r2SCAN run on ZnSe (F-43m) with 6.25% of the Se atoms replaced by Br (1.4×10²¹ cm⁻³), periodic dopants in the neutral charge state, lattice vectors of the r2SCAN-relaxed undoped host, spin-orbit effects omitted (remark: not checked against measurements) finished: doped-to-undoped band velocity ratio at the Fermi surface, corrected for supercell band folding = 0.99, retained spectral weight (unfolded band, Fermi surface) = 96 %, Br-derived fraction of the band at the Fermi level EF = 3.3 %, projected weight of the undoped band on the atom to be replaced, at the Fermi surface = 2.7 %
HSE06 on r²SCAN geometries run on ZnO (hexagonal, P63mc) with 6.25% Mo occupancy on the Zn site (2.6×10²¹ cm⁻³), neutral dopants repeated periodically, r2SCAN lattice constants of the undoped host, site symmetry m (Cs), SOC neglected (remark: not checked against measurements; another form is close in energy, and other methods may prefer it) finished: doped-to-undoped band velocity ratio at the Fermi surface, corrected for supercell band folding = 0.92, retained spectral weight (unfolded band, Fermi surface) = 84 %, Mo-derived fraction of the band at the Fermi level EF = 11 %, projected weight of the undoped band on the atom to be replaced, at the Fermi surface = 2.7 %
LAK on r²SCAN geometries run on Be-doped AlP (F-43m, 3.8×10²⁰ cm⁻³, 1.56% of Al sites substituted), periodic dopants in the neutral charge state, lattice vectors of the r2SCAN-relaxed undoped host, spin-orbit effects omitted (remark: not checked against measurements) finished: doped-to-undoped band velocity ratio at the Fermi surface, corrected for supercell band folding = 0.96, retained spectral weight (unfolded band, Fermi surface) = 91 %, Be-derived fraction of the band at the Fermi level EF = 1.1 %, projected weight of the undoped band on the atom to be replaced, at the Fermi surface = 0.3 %
TASK on r²SCAN geometries run on AlSb (F-43m) with Ge on 1.56% of the Al sites (2.7×10²⁰ cm⁻³), periodic array of neutral dopants, at the undoped r2SCAN+rVV10 lattice, no spin-orbit coupling (remark: not checked against measurements) finished: ratio of doped to pristine conduction band velocity where EF would lie with one electron per dopant, corrected for the array's zone folding = 0.99, Bloch spectral weight of the unfolded CB where EF would lie if each dopant donated one electron = 94 %, Ge character of the CB (at EF for 1 e⁻ per dopant) = 2.1 %, percentage contribution of the replaced atom to the undoped conduction band, at the level it would fill to if each dopant gave one electron = 0.6 %
TASK on r²SCAN+rVV10 geometries run on 2H-phase WSe2 (P63/mmc) with 4.17% Os-for-W substitution (dopant concentration 6.7×10²⁰ cm⁻³), bulk layered, fixed cell of the undoped crystal (r2SCAN+rVV10), periodic neutral dopants, C2v site, SOC excluded (remark: not checked against measurements) finished: ratio of doped to pristine conduction band velocity where EF would lie with one electron per dopant, corrected for the array's zone folding = 1.02, Bloch spectral weight of the unfolded CB where EF would lie if each dopant donated one electron = 64 %, Os character of the CB (at EF for 1 e⁻ per dopant) = 4.4 %, percentage contribution of the replaced atom to the undoped conduction band, at the level it would fill to if each dopant gave one electron = 3.2 %
LAK on r²SCAN geometries run on C-doped InSb (F-43m, 2.3×10²⁰ cm⁻³, 1.56% of Sb sites substituted), neutral dopants in a periodic supercell, lattice constants fixed at the undoped r2SCAN+rVV10 values, without SOC (remark: not checked against measurements) finished: doped-to-undoped band velocity ratio at the Fermi surface, corrected for supercell band folding = 0.98, retained spectral weight (unfolded band, Fermi surface) = 97 %, C-derived fraction of the band at the Fermi level EF = 0.5 %, projected weight of the undoped band on the atom to be replaced, at the Fermi surface = 1.2 %
TASK on r²SCAN geometries run on MgZnO2 (Pmc21) with Ge on 6.25% of the Mg sites (1.3×10²¹ cm⁻³), ordered alloy, periodic array of neutral dopants, at the undoped r2SCAN lattice, no spin-orbit coupling (remark: not checked against measurements) finished: ratio of doped to pristine conduction band velocity where EF would lie with one electron per dopant, corrected for the array's zone folding = 0.86, Bloch spectral weight of the unfolded CB where EF would lie if each dopant donated one electron = 79 %, Ge character of the CB (at EF for 1 e⁻ per dopant) = 4.8 %, percentage contribution of the replaced atom to the undoped conduction band, at the level it would fill to if each dopant gave one electron = 0.5 %
r2SCAN run on GaN (P63mc) with B on 2.78% of the Ga sites (1.2×10²¹ cm⁻³), periodic array of neutral dopants, at the undoped r2SCAN lattice, no spin-orbit coupling (remark: not checked against measurements) finished: ratio of doped to pristine conduction band velocity where EF would lie with one electron per dopant, corrected for the array's zone folding = 0.97, Bloch spectral weight of the unfolded CB where EF would lie if each dopant donated one electron = 95 %, B character of the CB (at EF for 1 e⁻ per dopant) = 0.9 %, percentage contribution of the replaced atom to the undoped conduction band, at the level it would fill to if each dopant gave one electron = 1.0 %
TASK on r²SCAN+rVV10 geometries run on 2H-phase MoS2 (P63/mmc) with 3.12% Nb-for-Mo substitution (dopant concentration 5.8×10²⁰ cm⁻³), neutral dopants periodically arranged in the layered bulk, cell fixed to the undoped r2SCAN+rVV10 one, spin-orbit interaction omitted (remark: not checked against measurements) finished: doped-to-undoped band velocity ratio at the Fermi surface, corrected for supercell band folding = 0.98, retained spectral weight (unfolded band, Fermi surface) = 85 %, Nb-derived fraction of the band at the Fermi level EF = 4.7 %, projected weight of the undoped band on the atom to be replaced, at the Fermi surface = 2.1 %
TASK on r²SCAN geometries run on InAs (F-43m) with 6.25% of the In atoms replaced by Hg (1.1×10²¹ cm⁻³), neutral dopants in a periodic supercell, lattice constants fixed at the undoped r2SCAN+rVV10 values, without SOC (remark: not checked against measurements) finished: doped-to-undoped band velocity ratio at the Fermi surface, corrected for supercell band folding = 1.01, retained spectral weight (unfolded band, Fermi surface) = 78 %, Hg-derived fraction of the band at the Fermi level EF = 7.2 %, projected weight of the undoped band on the atom to be replaced, at the Fermi surface = 1.6 %
LAK on r²SCAN geometries run on cubic SrTiO3 (Pm-3m) doped with Ge on 6.25% of the Ti sites (1.0×10²¹ cm⁻³), periodic dopants in the neutral charge state, lattice vectors of the r2SCAN-relaxed undoped host, spin-orbit effects omitted (remark: not checked against measurements) finished: ratio of doped to pristine conduction band velocity where EF would lie with one electron per dopant, corrected for the array's zone folding = 0.97, Bloch spectral weight of the unfolded CB where EF would lie if each dopant donated one electron = 77 %, Ge character of the CB (at EF for 1 e⁻ per dopant) = 0.1 %, percentage contribution of the replaced atom to the undoped conduction band, at the level it would fill to if each dopant gave one electron = 6.1 %
TASK on r²SCAN geometries run on Be-doped AlP (F-43m, 7.6×10²⁰ cm⁻³, 3.12% of Al sites substituted), periodic dopants in the neutral charge state, lattice vectors of the r2SCAN-relaxed undoped host, spin-orbit effects omitted (remark: not checked against measurements) finished: doped-to-undoped band velocity ratio at the Fermi surface, corrected for supercell band folding = 0.99, retained spectral weight (unfolded band, Fermi surface) = 95 %, Be-derived fraction of the band at the Fermi level EF = 1.2 %, projected weight of the undoped band on the atom to be replaced, at the Fermi surface = 0.5 %
HSE06 on r²SCAN geometries run on BP (F-43m) with Be on 1.56% of the B sites (6.7×10²⁰ cm⁻³), periodic array of neutral dopants, at the undoped r2SCAN lattice, no spin-orbit coupling (remark: not checked against measurements) finished: doped-to-undoped band velocity ratio at the Fermi surface, corrected for supercell band folding = 0.97, retained spectral weight (unfolded band, Fermi surface) = 89 %, Be-derived fraction of the band at the Fermi level EF = 2.6 %, projected weight of the undoped band on the atom to be replaced, at the Fermi surface = 0.7 %
LAK on r²SCAN geometries run on P-4m2 phase of GaAlAs2 with carbon substituted for 3.12% of its aluminum atoms (3.4×10²⁰ dopants per cm³), ordered alloy, neutral dopants in a periodic supercell, undoped r2SCAN lattice parameters, without SOC (remark: not checked against measurements) finished: ratio of doped to pristine conduction band velocity where EF would lie with one electron per dopant, corrected for the array's zone folding = 0.87, Bloch spectral weight of the unfolded CB where EF would lie if each dopant donated one electron = 77 %, C character of the CB (at EF for 1 e⁻ per dopant) = 4.7 %, percentage contribution of the replaced atom to the undoped conduction band, at the level it would fill to if each dopant gave one electron = 0.4 %
TASK on r²SCAN geometries run on InAs (F-43m) with N on 3.12% of the As sites (5.6×10²⁰ cm⁻³), periodic array of neutral dopants, at the undoped r2SCAN+rVV10 lattice, no spin-orbit coupling (remark: not checked against measurements) finished: ratio of doped to pristine conduction band velocity where EF would lie with one electron per dopant, corrected for the array's zone folding = 0.94, Bloch spectral weight of the unfolded CB where EF would lie if each dopant donated one electron = 73 %, N character of the CB (at EF for 1 e⁻ per dopant) = 2.3 %, percentage contribution of the replaced atom to the undoped conduction band, at the level it would fill to if each dopant gave one electron = 1.3 %
r2SCAN run on cubic SrTiO3 (Pm-3m) with Zr on 12.5% of the Ti sites (2.1×10²¹ cm⁻³), periodic array of neutral dopants, at the undoped r2SCAN lattice, no spin-orbit coupling (remark: not checked against measurements; forms that distort the whole host were lower) finished: ratio of doped to pristine conduction band velocity where EF would lie with one electron per dopant, corrected for the array's zone folding = 1.02, Bloch spectral weight of the unfolded CB where EF would lie if each dopant donated one electron = 93 %, Zr character of the CB (at EF for 1 e⁻ per dopant) = 4.5 %, percentage contribution of the replaced atom to the undoped conduction band, at the level it would fill to if each dopant gave one electron = 12 %
r2SCAN run on P-4m2 phase of GaAlAs2 with silicon substituted for 3.12% of its gallium atoms (3.4×10²⁰ dopants per cm³), ordered alloy, neutral dopants in a periodic supercell, undoped r2SCAN lattice parameters, without SOC (remark: not checked against measurements) finished: doped-to-undoped band velocity ratio at the Fermi surface, corrected for supercell band folding = 0.96, retained spectral weight (unfolded band, Fermi surface) = 85 %, Si-derived fraction of the band at the Fermi level EF = 7.2 %, projected weight of the undoped band on the atom to be replaced, at the Fermi surface = 1.6 %
HSE06 on r²SCAN geometries run on Ge-doped BAs (F-43m, 5.7×10²⁰ cm⁻³, 1.56% of As sites substituted), periodic dopants in the neutral charge state, lattice vectors of the r2SCAN-relaxed undoped host, spin-orbit effects omitted (remark: not checked against measurements) finished: doped-to-undoped band velocity ratio at the Fermi surface, corrected for supercell band folding = 0.98, retained spectral weight (unfolded band, Fermi surface) = 94 %, Ge-derived fraction of the band at the Fermi level EF = 3.4 %, projected weight of the undoped band on the atom to be replaced, at the Fermi surface = 0.9 %
LAK on r²SCAN geometries run on β-Ga2O3 (space group C2/m) doped with 1.6×10²¹ cm⁻³ P (4.17% substitution on the Ga sublattice), uncharged dopants in a regular array, each next to 4 oxygen atoms, r2SCAN lattice as before doping, mirror-only site symmetry, SOC ignored (remark: not checked against measurements; another form is close in energy, and other methods may prefer it) finished: ratio of doped to pristine conduction band velocity where EF would lie with one electron per dopant, corrected for the array's zone folding = 0.95, Bloch spectral weight of the unfolded CB where EF would lie if each dopant donated one electron = 77 %, P character of the CB (at EF for 1 e⁻ per dopant) = 3.0 %, percentage contribution of the replaced atom to the undoped conduction band, at the level it would fill to if each dopant gave one electron = 2.1 %
TASK on r²SCAN geometries run on GaN (hexagonal, P63mc) with 6.25% Bi occupancy on the N site (2.7×10²¹ cm⁻³), periodic dopants in the neutral charge state, lattice vectors of the r2SCAN-relaxed undoped host, spin-orbit effects omitted (remark: not checked against measurements) finished: ratio of doped to pristine conduction band velocity where EF would lie with one electron per dopant, corrected for the array's zone folding = 0.93, Bloch spectral weight of the unfolded CB where EF would lie if each dopant donated one electron = 50 %, Bi character of the CB (at EF for 1 e⁻ per dopant) = 0.4 %, percentage contribution of the replaced atom to the undoped conduction band, at the level it would fill to if each dopant gave one electron = 4.0 %
r2SCAN run on Cd-doped GaP (F-43m, 7.7×10²⁰ cm⁻³, 3.12% of Ga sites substituted), periodic dopants in the neutral charge state, lattice vectors of the r2SCAN-relaxed undoped host, spin-orbit effects omitted (remark: not checked against measurements) finished: doped-to-undoped band velocity ratio at the Fermi surface, corrected for supercell band folding = 0.96, retained spectral weight (unfolded band, Fermi surface) = 83 %, Cd-derived fraction of the band at the Fermi level EF = 4.5 %, projected weight of the undoped band on the atom to be replaced, at the Fermi surface = 0.8 %
TASK on r²SCAN geometries run on AlAs (F-43m) with 6.25% of the Al atoms replaced by Ge (1.4×10²¹ cm⁻³), periodic dopants in the neutral charge state, lattice vectors of the r2SCAN-relaxed undoped host, spin-orbit effects omitted (remark: not checked against measurements) finished: ratio of doped to pristine conduction band velocity where EF would lie with one electron per dopant, corrected for the array's zone folding = 0.99, Bloch spectral weight of the unfolded CB where EF would lie if each dopant donated one electron = 86 %, Ge character of the CB (at EF for 1 e⁻ per dopant) = 14 %, percentage contribution of the replaced atom to the undoped conduction band, at the level it would fill to if each dopant gave one electron = 3.8 %
r2SCAN run on MgZnO2 (Pmc21) with H on 3.12% of the O sites (1.3×10²¹ cm⁻³), ordered alloy, periodic array of neutral dopants, site beside 2 Mg and 2 Zn, at the undoped r2SCAN lattice, site symmetry m, no spin-orbit coupling (remark: not checked against measurements; another form is close in energy, and other methods may prefer it) finished: doped-to-undoped band velocity ratio at the Fermi surface, corrected for supercell band folding = 0.79, retained spectral weight (unfolded band, Fermi surface) = 77 %, H-derived fraction of the band at the Fermi level EF = 0.9 %, projected weight of the undoped band on the atom to be replaced, at the Fermi surface = 2.1 %
TASK on r²SCAN geometries run on rutile GeO2 (P42/mnm) with F on 1.04% of the O sites (7.5×10²⁰ cm⁻³), periodic array of neutral dopants, at the undoped r2SCAN lattice, no spin-orbit coupling (remark: not checked against measurements) finished: doped-to-undoped band velocity ratio at the Fermi surface, corrected for supercell band folding = 1, retained spectral weight (unfolded band, Fermi surface) = 98 %, F-derived fraction of the band at the Fermi level EF = 0.4 %, projected weight of the undoped band on the atom to be replaced, at the Fermi surface = 0.4 %